formula	space group	theory	remark	calculated band gap [eV]
MgCdMn4Te6	P3m1, no. 156	MS0	not the ground state	0.9